When the reaction NH3* + F* → NH2* + HF* on the Mo(111) surface is calculated with r2SCAN+rVV10//rev-vdW-DF2 (remark: the same calculation in rev-vdW-DF2 missed its lab check; a lower minimum lies just before the saddle), the activation barrier with respect to the separately adsorbed reactants is 0.87 eV.
When cyclo[CCCH2CHCHCCH2CH]* + O* → cyclo[CCCH2CHCHCCHCH]* + OH* on Rh(111) is calculated with rev-vdW-DF2 (remark: this method missed its lab check), the activation barrier with respect to the separately adsorbed reactants is 1.17 eV.